{"compound": "rutile germanium dioxide", "system": "Cu(Ge), charge -2, spin 1/2, about C2h symmetry, nucleus: Ge with 6 O at 1.83 to 1.96 Å, 3.38 Å from the atom with the most spin, mean of 2 alike", "method": "r²SCAN on HSE06 geometries", "remark": "the sign means little, as η is near 1", "quadrupole coupling eQVzz/h of ⁷³Ge [MHz]": -8.98}